Computed values

| Crystal | Space group | Functional | Remark | ω_max(Γ) [cm-1] |
|---|---|---|---|---|
| PtGeSi | F4̄3m | MACE-MPA-0 (machine-learned potential) | without LO-TO splitting | 237 |
| AlGaIn₂As₄ | R3m | DFT-r2SCAN | without LO-TO splitting | 364 |